Computed values

ScBC in P6̄m2
functional: r²SCAN
resistivity at 300 K of a square wire 8 nm wide in r2SCAN: 21.8 μΩ cm

LaRu₂Ge₂ in I4/mmm
functional: r²SCAN
resistivity at 300 K of a square wire 8 nm wide in r2SCAN: 21.4 μΩ cm